Calculations on monoclinic BaPb$_2$Zn$_3$O$_6$ (space group #5) with MACE-MPA-0 (machine-learned potential) (remark: doubtful: the cell and its end members may not have kept one structure) yield an energy of mixing from BaZnO2 and PbZnO2 in the P3121 structure of -7.628 meV/atom.